Calculated properties

According to scalar-relativistic r²SCAN, a neutral Ne atom interacting with a neutral Cu atom in vacuum (lowest-energy state found, μ > 0 for Cu(δ+) polarity) has a dipole at 0.45 Å internuclear separation of 1.47 D, a dipole at 0.5 Å internuclear separation of 1.70 D, a dipole at 0.6 Å internuclear separation of 2.25 D, a dipole at 0.7 Å internuclear separation of 3.18 D, a dipole at 0.8 Å internuclear separation of -1.73 D and a dipole at 0.9 Å internuclear separation of -3.77 D.

According to ωB97M-V without VV10//ωB97X-D3(BJ), gaseous InMe2(CH2Ph) (name: (benzyl)dimethylindium) has a total dipole moment of 0.90 D.

According to ωB97M-V without VV10//ωB97X-D3(BJ), gaseous Co(SiCl3)(CO)4 (name: tetracarbonyl(trichlorosilyl)cobalt) has a total dipole moment of 2.98 D.

According to ωB97X-D3(BJ), gaseous V(NH2)(OH)Cl3 has a permanent dipole moment of 4.26 D.

According to ωB97M-V without VV10//ωB97X-D3(BJ), gaseous HfCp(NMe2)2 (name: (cyclopentadienyl)bis(dimethylamido)hafnium) has a total dipole moment of 0.25 D.

At the ωB97M-V without VV10//ωB97X-D3(BJ) level, gaseous Ta(O)Me2 (name: dimethyloxotantalum) shows a total dipole moment of 3.47 D.

At the PBE0-D3(BJ) level, gaseous Fe(CO)4(PH3) shows a permanent dipole moment of 3.53 D, a HOMO level of -6.80 eV, a theoretical frontier orbital energy gap of 5.62 eV, a ZPE of 166.0 kJ mol⁻¹, a S°(298 K) of 445 J/(mol K) and a harmonic vibrational frequency of the most intense IR band of 2072 1/cm.

At the PBE0-D3(BJ) level, gaseous BBr3 shows a permanent electric dipole moment of 0.00 D, a HOMO energy of -8.27 eV, a theoretical HOMO-LUMO gap (E_LUMO − E_HOMO) of 6.20 eV, a zero-point energy of 15.8 kJ mol⁻¹ and a S°(298 K) of 324 J/(mol K).

According to ωB97M-V without VV10//ωB97X-D3(BJ), gaseous Ta(OEt)3 (name: triethoxotantalum) has a total dipole moment of 0.72 D.

At the ωB97M-V without VV10//ωB97X-D3(BJ) level, gaseous InH3(PMe3) (name: trihydrido(trimethylphosphine)indium) shows a total dipole moment of 5.97 D.

According to rev-vdW-DF2, gaseous Zn(C10H18NO)2 (C10H18NO has SMILES CCC(CC)N=C(C)C=C(C)[O-]) (from the crystal with space group P21/c, 4 formula units per primitive cell) has a total dipole moment of 2.87 D, a d_avg(Zn–O) of 1.966 Å and a d_avg(Zn–N) of 1.994 Å.

At the scalar-relativistic r²SCAN level, a neutral Fe atom interacting with a neutral Lu atom in vacuum (lowest-energy state found, μ > 0 for Lu(δ+) polarity) shows a dipole at 1.3 Å internuclear separation of 1.90 D, a dipole at 1.4 Å internuclear separation of 1.62 D, a dipole at 1.5 Å internuclear separation of 1.41 D, a dipole at 1.6 Å internuclear separation of 1.34 D, a dipole at 1.8 Å internuclear separation of 0.84 D and a dipole at 2 Å internuclear separation of 1.31 D.